First-principles data

Hf5TaC4N2 (#164), Zr incorporated on the Hf sublattice (site 3 of 3), 1 in every 15 substituted by HSE06 -> density of electronic states g(E) within roughly 0.4 eV on either side of the Fermi level 0.152 states/eV per atom
SrMg2CrN4 (#31), (010)-oriented surface, 11.2 Å thick film by HSE06 -> EA 2.1 eV